Simulation summary

cubic Sc<sub>6</sub>In<sub>2</sub>O (#225), (100) surface plane, Sc<sub>2</sub>In<sub>2</sub> termination above Sc<sub>4</sub>O and, on the other side, Sc<sub>4</sub>O termination above Sc<sub>2</sub>In<sub>2</sub> | DFT (r2SCAN) | mean surface energy γ 1.26 J/m² | mean tensile surface stress τ (in-plane average) 1.6 N/m
monoclinic CuNbO<sub>3</sub> (#14), nitrogen incorporated on the oxygen sublattice, on the 4e position, fractional coordinates 0.05, 0.06, 0.81 | r²SCAN with HSE06 band edges | transition level ε(1+/0) measured from the VBM 0.80 eV | donor ionization energy (1+/0) 1.02 eV | acceptor ionization energy (0/1−) 1.12 eV | transition level ε(0/1−) measured down from the CBM 0.70 eV
monoclinic SrMoSiO<sub>5</sub> (#15), (11-1) surface plane, Sr termination above O, from the bulk band edges | r²SCAN+U | ionization potential (IP) 3.75 eV
triclinic ordered Hf<sub>0.875</sub>Zr<sub>0.125</sub>O<sub>2</sub> (#2), (001) surface plane, 2 O termination above 2 Hf, 2 O, 2 O, 2 Hf, 2 O, 2 O and HfZr, from the bulk band edges | DFT (r2SCAN) | ionization potential (IP) 6.91 eV
orthorhombic ordered GeTe<sub>0.8</sub>S<sub>0.2</sub> (#44), (010) surface plane, GeS termination above Ge, from the bulk band edges | r²SCAN+rVV10 | CBM depth below vacuum 3.95 eV
triclinic CaSn<sub>2</sub>F<sub>6</sub> (#2), (010) surface plane, F termination above SnF, from the bulk band edges | hybrid DFT (HSE06) | ionization potential (IP) 6.57 eV
Sm2OS2 (P21/c), (100) surface, ending in S over Sm | DFT (r2SCAN) (remark: 4f levels left out) | computed forbidden gap width at the crystal surface 2.38 eV
orthorhombic Sr<sub>2</sub>PO<sub>3</sub>N (#62), strontium interstitial | r²SCAN with HSE06 band edges (remark: further charges may be stable) | zero-phonon transition energy for hole capture by the q = +1 defect 3.91 eV | relaxation energy E<sub>rel</sub> (hole capture, initial charge +1) 0.76 eV | mean phonon energy of the q → q + 1 hole-capture transition with q = +1 54 meV | classical hole capture barrier from the configuration coordinate diagram (initial charge +1) 3.23 eV | emission peak energy for radiative hole capture in charge state +1 3.14 eV | emission FWHM at room temperature for hole capture in charge state +1 0.54 eV
rhombohedral Sr<sub>3</sub>Ag<sub>2</sub> (#148), (01-12) surface plane, half a layer of Sr termination above Sr and Ag | DFT (r2SCAN) | E<sub>vac</sub> − E<sub>F</sub> 2.59 eV
hexagonal AgCuAl<sub>2</sub>O<sub>4</sub> (#187), magnesium incorporated on the aluminum sublattice, in the growth environment that most promotes this defect | r²SCAN with HSE06 band edges (remark: further charges may be stable) | E<sub>form</sub> at the VBM (q = -1) 1.30 eV
CaRu2O6 (P-31m), (10-10) surface, ending in 2 O over Ru | DFT (r2SCAN) | mean surface energy γ 1.30 J/m² | height of occupied surface states above the valence-band maximum (VBM) 0.75 eV | mean tensile surface stress τ (in-plane average) -0.2 N/m
ZrSnSe3S (Pmn21) | r²SCAN+rVV10 | exfoliation energy 16.4 meV/Å^2 | exfoliation energy 68 meV/atom | exfoliation energy relative to a lower-energy bulk stacking 17.1 meV/Å^2 | monolayer DOS at E<sub>F</sub> 0.09 per eV per atom | single-layer band overlap 0.06 eV
FeCuSb (P4/nmm), (101) surface, ending in Cu over Fe | DFT (r2SCAN) | magnetization integrated within the sphere around each topmost Fe atom 2.82 Bohr magnetons
orthorhombic Cs<sub>2</sub>Al<sub>2</sub>As<sub>2</sub>O<sub>7</sub> (#44), (110) surface plane, half a layer of CsO<sub>2</sub> termination above As | DFT (r2SCAN) | surface energy per unit area 1.03 J/m²
monoclinic NbCo<sub>2</sub>B (#14), (010) surface plane, 2 Co termination above NbB | DFT (r2SCAN) | E<sub>vac</sub> − E<sub>F</sub> 4.36 eV
orthorhombic CaAl<sub>2</sub>Se<sub>2</sub>S<sub>2</sub> (#66), (011) surface plane, SeS termination above Al, from the bulk band edges | DFT (r2SCAN) | CBM depth below vacuum 2.99 eV
orthorhombic copper silver sulfide (#62), small electron polaron | DFT (r2SCAN) (remark: no self-trapped carrier was found) | E<sub>trap</sub> 0.00 eV
Sr<sub>0.714</sub>Ba<sub>1.286</sub>In<sub>2</sub>O<sub>5</sub> (#46), configurationally random alloy | DFT (r2SCAN) | formation energy from the elements -2.33 eV per atom
C40 tantalum disilicide, dilute Te impurity | DFT (r2SCAN) (remark: it replaces Si; with a chemical potential of -0.22 eV for the replaced atom) | solution energy referenced to the solute's elemental chemical potential 2.37 eV
RbUO3Cl (P21/m), (101) surface, ending in Cl (out of UCl) over O, U (out of UCl) and O | DFT (r2SCAN) | computed forbidden gap width at the crystal surface 1.76 eV
tetragonal NiRhP (#129), dilute Cu impurity | DFT (r2SCAN) (remark: it replaces Rh) | solution energy at the solubility limit 0.44 eV | volume change 0.9 Å³ per solute atom
monoclinic Ni<sub>3</sub>Sn(PO<sub>4</sub>)<sub>4</sub> (#6) | r²SCAN+U | minimum phosphorus–oxygen bond distance d<sub>min</sub> 1.50 angstrom | minimum nickel–oxygen bond distance d<sub>min</sub> 1.90 angstrom | minimum tin–oxygen bond distance d<sub>min</sub> 2.00 angstrom
orthorhombic nickel monoboride (#63), dilute Te impurity | DFT (r2SCAN) (remark: it replaces B; with a chemical potential of 0.0 eV for the replaced atom) | solution energy referenced to the solute's elemental chemical potential 7.25 eV
cubic Y<sub>3</sub>ScO<sub>6</sub> (#206), chlorine incorporated on the oxygen sublattice, in the growth environment that most promotes this defect | r²SCAN with HSE06 band edges | formation energy with the Fermi level at midgap 0.02 eV